## Co atom dissolved interstitially in amorphous Ge2As3Se5, Fermi level at mid-gap
PBEsol on r2SCAN geometries results
remark: not checked against measurements; a learned potential made the glass; the guest binds to a flaw of the glass in some cells
ground-state charge state: 0.00 e

## Si (Fd-3m), Re on Si's site at the perfect 60° dislocation, Burgers vector 1/2⟨110⟩, line along ⟨110⟩, glide plane (111), core structure: glide set, with a 5/7 ring and its core atoms paired along the line, one defect per 15.4 Å of line
HSE06 on r2SCAN geometries results
remark: not checked against measurements
ground-state charge of the core-segregated defect with E_F at the middle of the band gap: -1 e
most stable charge state in the bulk with the Fermi level at mid-gap: -1 e
ε(0/-1) − E_VBM,bulk at the core: 0.47 eV
ε(0/-1) − E_VBM in the bulk: 0.48 eV